GGA-PBEsol predicts that LiO<sub>2</sub>Yb in No. 166 has a single-crystal elastic constant C13 of 35.30 GPa, a single-crystal elastic constant C33 of 128.0 GPa, a single-crystal elastic constant C44 of 32.61 GPa, a VRH Poisson's ratio of 0.283, a v<sub>L</sub> (polycrystal) of 4.636 km s⁻¹ and a polycrystalline transverse sound velocity of 2.550 km s⁻¹. rVV10 predicts that C<sub>8</sub>H<sub>9</sub>BrN<sub>2</sub>O<sub>3</sub> in No. 2 has a calculated minimum direct band gap of 3.143 eV.